single Zn atom adsorbed on clean InAs(110); transition-state theory on r2SCAN+rVV10 (remark: this method missed its lab check on barriers); rate per path of hopping in the second easiest direction (25 °C) 0.88 s⁻¹; rate per path of hopping in the second easiest direction (100 °C) 430 s⁻¹; rate per path of hopping in the second easiest direction (250 °C) 500000 s⁻¹; rate per path of hopping in the second easiest direction (400 °C) 2.5e+07 s⁻¹
a single Si adatom on W(211); transition-state theory on PBEsol (remark: the same calculation in r2SCAN+rVV10 missed its lab check on barriers); rate per path of hopping in the second easiest direction (25 °C) 1.6e-19 s⁻¹; rate per path of hopping in the second easiest direction (100 °C) 3.5e-13 s⁻¹; rate per path of hopping in the second easiest direction (250 °C) 5.7e-06 s⁻¹; rate per path of hopping in the second easiest direction (400 °C) 0.057 s⁻¹